a-InGaZnO (In:Ga:Zn = 5:1:3), Zn atom (bonded to 4 O; to 5 O without the defect; 2.51 Å from the defect) at an O vacancy (charge +2; the missing O was bonded to 2 In and 2 Zn; nearest metals In at 2.3 Å, In at 2.5 Å, Zn at 2.5 Å, Zn at 2.7 Å and Zn at 2.8 Å) by LAK on r2SCAN geometries (remark: such values missed their lab check; a learned potential made the glass; includes a lasting rearrangement of the glass) -> electric quadrupole interaction constant C_Q(⁶⁷Zn) 20.3 MHz
bare Rh(111), ordered monolayer of the carboxylic acid C7H5F9O2 (R-COOH → RCOO* + ½ H2, R = 1H,1H,2H,2H-perfluorohexyl), 2.3 molecules per nm², 1 per cell by r2SCAN+rVV10 on rev-vdW-DF2 geometries (remark: not checked against measurements) -> ΔE_rxn per molecule (vs uncoated surface + gas, negative if favourable) -1.49 eV, substrate workfunction (WF) before SAM deposition 5.25 eV